First-principles data

Me-amd adsorbed on Ni/Si-terminated NiSi(111), Me-amd: N,N'-dimethylacetamidinate by rev-vdW-DF2 → shortest bond from adsorbate N to surface Si 1.84 Å, longest C-N bond length within the adsorbate 1.47 Å, C-C bond length within the adsorbate 1.51 Å
gaseous GeS, name: germanium monosulfide by CCSD(T)//ωB97X-D3(BJ) (remark: not checked against measurements) → adiabatic ionization energy 10.03 eV, vertical electron affinity 0.44 eV, adiabatic electron affinity 0.60 eV, anion vertical detachment energy 0.67 eV